Simulation summary

[PBEsol] SnSiC4N8 in P-43m (remark: doubtful): mh* (harmonic average over directions) = 1.410 m_e